DFT results

ordered Zr$_{0.5}$Ti$_{0.5}$Si [Pmn2$_{1}$, orthorhombic] / DFT-PBE / a-axis lattice constant: 3.729 angstrom / length of lattice vector b: 6.768 angstrom / c lattice constant: 5.184 angstrom / theoretical density: 4.956 g cm⁻³ / average nearest-neighbor distance: 2.545 angstrom / minimum distance between any two atoms: 2.444 angstrom
TaRu2Al [P4/mmm], Ag substituting for Ru, 1 in 16 / DFT-PBEsol / a-axis lattice constant: 3.088 angstrom / c lattice constant: 6.081 angstrom / average distance from the dopant site to its 14 nearest neighbors: 2.878 angstrom / relative change in volume per atom: 0.971 %
WVS2Se2 [#187], As_S, 1 in every 8 substituted / PBE+D3(BJ) / a-axis lattice constant: 3.225 angstrom / c lattice constant: 12.12 angstrom / average distance from the dopant site to its 3 nearest neighbors: 2.552 angstrom / relative change in volume per atom: -0.368 %
ordered MgS$_{0.5}$Se$_{0.5}$ [P$\bar{4}$m2, tetragonal], Sb at the Se position, substitution level 1/8 / DFT (r2SCAN) / a-axis lattice constant: 4.102 angstrom / c lattice constant: 5.891 angstrom / average distance from the dopant site to its 4 nearest neighbors: 2.753 angstrom / relative change in volume per atom: 1.888 %
Ge$_{5}$SiAsP$_{5}$, two-dimensional (2D) nanosheet / DFT-PBE / a-axis lattice constant: 3.658 angstrom / length of lattice vector b: 21.46 angstrom / vertical height h between the lowest and highest atoms: 5.008 angstrom
palladium tantalum niobium sulfide (PdTaNbS$_{6}$) [Cm, monoclinic] / PBE+D3(BJ) / a-axis lattice constant: 11.56 angstrom / length of lattice vector b: 3.240 angstrom / c lattice constant: 9.821 angstrom / theoretical density: 5.694 g cm⁻³ / average nearest-neighbor distance: 2.402 angstrom / lattice parameter β (conventional cell): 114.7 deg
ordered InP$_{0.25}$Sb$_{0.75}$ [Pmm2, orthorhombic] / DFT-PBEsol / a-axis lattice constant: 4.495 angstrom / length of lattice vector b: 9.022 angstrom / c lattice constant: 6.337 angstrom / theoretical density: 5.527 g cm⁻³ / average nearest-neighbor distance: 2.690 angstrom / Sb–neighbour distance averaged over the 4 closest atoms: 2.810 angstrom
HfPtSe$_{2}$Te$_{2}$ [P3m1, trigonal] / r2SCAN+D3(BJ) / a-axis lattice constant: 3.859 angstrom / c lattice constant: 12.15 angstrom
ordered GaSe$_{0.5}$S$_{0.5}$ [P3m1, trigonal] / PBE+D3(BJ) / a-axis lattice constant: 3.696 angstrom / c lattice constant: 15.61 angstrom
Hf2Ta3C5 [R-3m], O substituting for C (site 2 of 3), 6.67% O / DFT (r2SCAN) / a-axis lattice constant: 3.207 angstrom / c lattice constant: 39.20 angstrom / average distance from the dopant site to its 6 nearest neighbors: 2.383 angstrom / relative change in volume per atom: 0.276 %
ordered InP$_{0.5}$As$_{0.5}$ [P3m1, trigonal] / DFT (LDA) / a-axis lattice constant: 4.189 angstrom / c lattice constant: 20.56 angstrom
RuPt [R-3m], Pd substituting for Ru, under +1% of biaxial strain in the (0001) plane ({111} on the underlying cubic axes), 1 in 16 / DFT-PBEsol / a-axis lattice constant: 2.746 angstrom / c lattice constant: 13.20 angstrom / average distance from the dopant site to its 12 nearest neighbors: 2.762 angstrom / relative change in volume per atom: 0.061 %
Al2PAs [R3m] / DFT-PBE / a-axis lattice constant: 3.975 angstrom / c lattice constant: 19.43 angstrom / theoretical density: 2.995 g cm⁻³ / average nearest-neighbor distance: 2.410 angstrom / Al–neighbour distance averaged over the 4 closest atoms: 2.433 angstrom
FePt2Ni [P4/mmm], Mn substituting for Fe, 12.5% Mn / DFT-PBE / a-axis lattice constant: 3.867 angstrom / c lattice constant: 3.688 angstrom / average distance from the dopant site to its 12 nearest neighbors: 2.710 angstrom / relative change in volume per atom: 0.289 %
titanium tantalum aluminum carbide (TiTaAlC) [P$\bar{3}$m1, trigonal], Ga at the Al position, substitution level 1/8 / DFT-PBE / a-axis lattice constant: 3.081 angstrom / c lattice constant: 13.83 angstrom / average distance from the dopant site to its 12 nearest neighbors: 2.974 angstrom / relative change in volume per atom: -0.117 %
hafnium silicide (Hf$_{5}$Si$_{3}$) [P6$_{3}$/mcm, hexagonal], Nb at the Hf position (15-fold site), 10% Nb doping / DFT-PBE / a-axis lattice constant: 7.872 angstrom / c lattice constant: 5.487 angstrom / average distance from the dopant site to its 15 nearest neighbors: 3.161 angstrom / relative change in volume per atom: -1.114 %
mercury sulfide (HgS) [P3$_{2}$21, trigonal], Sb at the S position, substitution level 1/12 / DFT-PBE / a-axis lattice constant: 4.534 angstrom / c lattice constant: 9.780 angstrom / average distance from the dopant site to its 2 nearest neighbors: 2.687 angstrom / relative change in volume per atom: 2.211 %
barium tin oxide (Ba$_{2}$SnO$_{4}$) [I4/mmm, tetragonal], Ga at the Sn position, substitution level 1/5 / DFT-PBE / a-axis lattice constant: 4.207 angstrom / c lattice constant: 13.40 angstrom / average distance from the dopant site to its 6 nearest neighbors: 2.057 angstrom / relative change in volume per atom: -1.081 %
ordered In$_{0.75}$Al$_{0.25}$As [R3m, rhombohedral], Si at the As position (site 2 of 4), 6.25% Si doping / DFT-PBEsol / a-axis lattice constant: 4.220 angstrom / c lattice constant: 41.67 angstrom / average distance from the dopant site to its 4 nearest neighbors: 2.520 angstrom / relative change in volume per atom: -0.206 %
intermetallic BaIn$_{4}$, (100)-oriented film, roughly 7 angstroms thick / DFT-PBEsol / a-axis lattice constant: 4.945 angstrom / length of lattice vector b: 12.01 angstrom / average nearest-neighbor distance: 3.112 angstrom / vertical height h between the lowest and highest atoms: 5.378 angstrom
WMoGe$_{2}$Si$_{2}$ [Amm2, orthorhombic] / DFT-PBE / a-axis lattice constant: 4.639 angstrom / length of lattice vector b: 4.647 angstrom / c lattice constant: 8.073 angstrom / theoretical density: 9.184 g cm⁻³ / average nearest-neighbor distance: 2.646 angstrom / minimum distance between any two atoms: 2.641 angstrom
antifluorite K$_{2}$Se [Fm$\bar{3}$m, cubic] / DFT (LDA) / a-axis lattice constant: 7.429 angstrom / theoretical density: 2.546 g cm⁻³ / average nearest-neighbor distance: 3.217 angstrom / minimum distance between any two atoms: 3.217 angstrom [experimental value: a = 7.692 Å (antifluorite), density = 2.29 g/cm³ (cubic, 298 K)]
Sn2PtS3Se3 [Cm] / rVV10 / a-axis lattice constant: 19.64 angstrom / length of lattice vector b: 3.789 angstrom / c lattice constant: 5.728 angstrom / theoretical density: 5.966 g cm⁻³ / average nearest-neighbor distance: 2.576 angstrom / lattice parameter β (conventional cell): 90.27 deg
Si3CGe2 [I-4m2] / DFT (LDA) / a-axis lattice constant: 3.595 angstrom / c lattice constant: 15.54 angstrom